Simulation summary

α-cristobalite SiO2(101) with 4.9 single Si-OH groups per nm², reaction O-V(NMe2)3* + H2O → O-V(NMe2)2(OH)* + HNMe2 (co-reactant's ligand exchange; following O-H* + V(NMe2)4 → O-V(NMe2)3* + HNMe2; the grafted V is bonded to one O of the surface), in-plane supercell area 1.63 nm²; transition-state theory on RPBE//r2SCAN+rVV10 (remark: r2SCAN+rVV10 missed its lab check on barriers; the reference surface isn't in its lowest form; the reference surface relaxed to a lower form); common logarithm of the barrier-crossing frequency per free site, in s⁻¹, from the gas at 1 Torr and 100 °C: -4.8; common logarithm of the barrier-crossing frequency per free site, in s⁻¹, from the gas at 1 Torr and 200 °C: -3.6; common logarithm of the barrier-crossing frequency per free site, in s⁻¹, from the gas at 1 Torr and 300 °C: -2.8; common logarithm of the barrier-crossing frequency per free site, in s⁻¹, from the gas at 1 Torr and 400 °C: -2.2
Ge(111) whose top-layer Ge atoms each carry one H, etch step (*Ge)GeH2Cl + H(g) → *Ge• + GeH3Cl(g) (H• breaking the last Ge-Ge back bond), 1.25 nm² slab cell; transition-state theory on rev-vdW-DF2//r2SCAN+rVV10 (remark: r2SCAN+rVV10 missed its lab check on barriers; semilocal DFT tends to lower or remove radicals' barriers); log10 of the gas-surface reaction rate per open site in s⁻¹ at 1 Torr and 25 °C, gas phase as the initial state: 5.5; log10 of the gas-surface reaction rate per open site in s⁻¹ at 1 Torr and 250 °C, gas phase as the initial state: 5.4; log10 of the gas-surface reaction rate per open site in s⁻¹ at 1 Torr and 600 °C, gas phase as the initial state: 5.3